crystal  symmetry  theory  result
Mg₂RhAu₆  C2/m, #12  DFT (r2SCAN)  ρλ along the worst axis 14.4 ×10⁻¹⁶ Ω m²
Mg₃InGa₁₂  P4/mmm, #123  DFT (r2SCAN)  Re ε_r at 633 nm wavelength -50; imaginary permittivity ε″ at 633 nm 21
LiBC₄N₄  P4̄3m, #215  DFT (r2SCAN)  average Bader volume of Li 3.2 Å^3; average Bader volume of B 2.0 Å^3; average Bader volume of C 13.0 Å^3; average Bader volume of N 25.5 Å^3
Mg2CrO2(BO3)  Pbam  r²SCAN+U  VB1–VB2 splitting in the spin channel of the VBM 0.00 eV
VPd₁₂Ag₃  P4/mmm, #123  DFT (r2SCAN)  DOS at the Fermi level 1.07 per eV per atom
HgCdI₂  R3m, #160  hybrid DFT (HSE06)  theoretical energy gap 2.49 eV
CaTcCl₆  C2/m, #12  hybrid DFT (HSE06)  theoretical energy gap 3.14 eV
LaInB12  Fm-3m  DFT (r2SCAN)  second-order elastic constant C11 393 GPa; second-order elastic constant C12 33.4 GPa; second-order elastic constant C44 78.7 GPa
NaAlAsH  P6₃mc, #186  r²SCAN shifted to the HSE06 gap  lowest photon energy with direct absorption coefficient α_dir ≥ 1 μm⁻¹ 3.39 eV; theoretical offset of the absorption onset above the band gap 0.60 eV; lowest photon energy with direct absorption coefficient α_dir ≥ 10 μm⁻¹ 3.73 eV; direct contribution to the absorption coefficient at 589 nm 0.00 per μm; η_max of an ideal 0.5 μm thick solar cell (direct transitions only) 1.4 %
TeO₃  P6₃22, #182  DFT (r2SCAN)  m_e* (DOS) 0.24 m₀; conduction-band effective DOS at 300 K 2.9e+18 cm⁻³; hole mass 3.8 m₀; m_h* (DOS) 7.9 m₀; valence band effective density of states N_v at 300 K 5.5e+20 cm⁻³; energy separation between the two highest valence bands 0.00 eV
Mn₃Ge₂  R3̄m, #166  DFT (r2SCAN)  second-order elastic constant C11 171 GPa; second-order elastic constant C12 24.6 GPa; second-order elastic constant C13 21.0 GPa; second-order elastic constant C33 176 GPa; second-order elastic constant C44 65.3 GPa; second-order elastic constant C14 -8.8 GPa
Y₂Ge₅  Pmmn, #59  DFT (r2SCAN)  formation energy from the elements -0.55 eV/atom